DFT results

Calculations on As substituting for Si at the Σ7 (321)[-111] symmetric tilt grain boundary in diamond-cubic Si (most stable site, charge +1, one solute atom per 1.66 nm²) with DFT-r2SCAN (remark: no finite-size charge correction) yield a r_min(As–Si) measured from the solute of 2.35 Å and a Voronoi volume of the As solute of 20.7 Å³. With DFT-r2SCAN, we obtain for As substitution for Si at the (112)[1-10] symmetric tilt GB in C11b-type MoSi2 (ground-state solute position, one solute per 0.82 nm² of boundary) a r_min(As–Si) measured from the solute of 2.37 Å, a r_min(As–Mo) measured from the solute of 2.45 Å, a Bader charge of the As solute of -0.69 e and a Voronoi volume of the As solute of 16.9 Å³.